Computed values

HSE06 on r2SCAN geometries run on amorphous oxide with a metal composition of In:Ga:Zn = 1:2:1, Ga atom (bonded to 4 O; 2.85 Å from the defect) at interstitial H (charge -1; as H on metal; nearest metals Zn at 1.6 Å, In at 1.9 Å, Ga at 2.8 Å, In at 2.9 Å and In at 2.9 Å) (remark: such values missed their lab check; a learned potential made the glass; usually not the lowest form at this charge) finished: nuclear quadrupole coupling constant C_Q of ⁷¹Ga = 10.4 MHz
HISS run on Si dangling bond (O_3≡Si•) near the nitrided SiO2/Si(001) interface, 5.9 Å deep in a-SiO2, measured from interface 1 (remark: one site in one model; shallow levels aren't counted) finished: equilibrium charge state at EF = E_VBM of Si = 1 e, stable charge state at the Si CBM = 0.00 e
scalar-relativistic r2SCAN run on single gas-phase pair of neutral Sb and Ir atoms, lowest electronic state found, relative to the separated-atom limit (remark: not checked against measurements; lacks spin-orbit coupling, which matters here) finished: interaction energy at a separation of 1.8 Å = 4.309 eV, interaction energy at a separation of 2 Å = -1.243 eV, interaction energy at a separation of 2.2 Å = -2.874 eV
ωB97X-D3(BJ) run on gaseous GaMe2(iPr)⁺, doublet, cation of: isopropyldimethylgallium finished: E_ZPE = 4.461 eV
RPBE//rev-vdW-DF2 run on dissociation of adsorbed SiH3CH3 into adsorbed SiH2CH3 and H on the Co/Si-terminated CoSi(100) surface (remark: not checked against measurements) finished: reaction energy with each species adsorbed separately = -0.16 eV
binary-encounter-Bethe (BEB) theory on Hartree-Fock orbitals with an ωB97M-V threshold run on gaseous GeBrI2, name: bromodiiodogermyl radical (remark: not checked against measurements) finished: maximum of the total ionization cross section σ_ion(E) for electron collisions = 17.3 Å², electron energy E_max at peak ionization cross section = 56 eV
rev-vdW-DF2 run on cyclo[C(CH2CH3)(SiI)CHCHCHCH]* + * → cyclo[C(CH2CH3)(Si)CHCHCHCH]* + I* on NiSi(111) (Ni/Si-terminated) (remark: the saddle has no imaginary mode on a rigid slab; the surface itself rearranges; the barrier may be too low, as DFT didn't follow the whole path) finished: transition-state Si–I bond length for the bond being broken = 3.29 Å, net Bader charge of the adsorbate at the transition state = -1.10 e, ZPVE correction to the forward barrier height = 0.00 eV
HSE06 (partly with r2SCAN force constants) + T-matrix and Boltzmann transport run on AlAs, titanium at the aluminum position, [defect] = 1×10²⁰ cm⁻³, q = +1, ignoring scattering from mobile carriers (remark: the same calculation in r2SCAN missed its lab check on dopants that give free carriers; the defect's scattering is probably a little low) finished: lattice thermal conductivity κL at 300 K including only the force-constant perturbation of the defect = 47.3 W/mK
HSE06 run on Si2N2O [Cmc2_1, no. 36], fluorine interstitial, lowest-energy state along the hop path (remark: not checked against measurements) finished: lowest principal value of the force dipole tensor at defect charge q = -1, Fermi level at the top of the valence band (positive when it dilates the crystal) = 2.2 eV, median eigenvalue of Pij for q = -1 and EF = Ev (positive = lattice expansion) = 4.3 eV, largest principal value of the elastic dipole tensor in charge state -1 with the Fermi level at the VBM (positive for lattice expansion) = 11.8 eV
rev-vdW-DF2 run on the reaction AlF3* → AlF2* + F* on Al-terminated RuAl(100) finished: transition-state Al–F bond length for the bond being broken = 3.37 Å, magnitude of the imaginary vibrational wavenumber at the saddle point, slab kept rigid = 91 cm^-1, net Bader charge of the adsorbate at the transition state = -2.00 e, ZPVE correction to the forward barrier height = -0.06 eV
r2SCAN+rVV10//rev-vdW-DF2 run on the reaction MoO(NH2)Cl3* → MoOCl3* + NH2* on Mo/N-terminated β-Mo2N(001) (remark: this method puts whole depositions too far uphill) finished: reaction energy with each species adsorbed separately = -0.19 eV
r2SCAN run on wurtzite Al0.67Sc0.33N with La on 8.33% of the cation sites, (0001) film at 0% biaxial strain, one quasi-random Al28Sc16La4N48 cell (remark: not checked against measurements) finished: static relative permittivity εr normal to c at constant strain = 11.30, c-axis static dielectric constant, strain-clamped = 15.14
HSE06 ΔSCF on r2SCAN geometries run on low-density amorphous structure of InGaZnO4 at 5.53 grams per cubic centimetre, In atom (neighbours O at 2.04, 2.05, 2.06, 2.15 and 2.62 Å; nearest metal In at 3.15 Å; 2.63 Å from the defect) at interstitial H (charge +1; as a hydroxyl; nearest metals Zn at 2.3 Å, Ga at 2.5 Å, In at 2.6 Å, Zn at 2.8 Å and In at 2.9 Å) (remark: not checked against measurements; a learned potential made the glass; without the cell's charged background, about 0.2 eV higher per unit of positive charge) finished: In 3d core-level shift (CLS) from the mean In binding energy in the pristine film = 0.67 eV
RPBE//rev-vdW-DF2 run on MoO2Cl2* + SiI3* -> MoO2Cl* + SiClI3* on Si-terminated Mo3Si (110) (remark: close to its periodic image, so may depend on the cell's size; further bonds break past the saddle) finished: energy barrier measured from the isolated adsorbed reactants = 1.26 eV
transition-state theory with Eckart tunneling on PBE0-D3(BJ)//ωB97X-D3(BJ) run on gas-phase reaction SiBr4 + N2H4 → SiBr3NHNH2 + HBr (remark: the same calculation in ωB97M-V missed its lab check on rates) finished: log₁₀ of the second-order rate constant (cm³ molecule⁻¹ s⁻¹) in the infinite-pressure limit at 100 °C = -18.8, log₁₀ of the second-order rate constant (cm³ molecule⁻¹ s⁻¹) in the infinite-pressure limit at 200 °C = -17.8, log₁₀ of the second-order rate constant (cm³ molecule⁻¹ s⁻¹) in the infinite-pressure limit at 300 °C = -17.2, log₁₀ of the second-order rate constant (cm³ molecule⁻¹ s⁻¹) in the infinite-pressure limit at 400 °C = -16.7
HISS run on Al-on-In substitutional defect near the amorphous HfO2/amorphous In3GaZn2O8 heterointerface, 3.3 Å deep in a-In3GaZn2O8, measured from interface 1 (remark: one site in one model; includes a wider rearrangement of the stack; the same calculation in HSE06 missed its lab check) finished: thermodynamic transition level ε(+2/0) relative to the valence band maximum of amorphous In3GaZn2O8 = 1.20 eV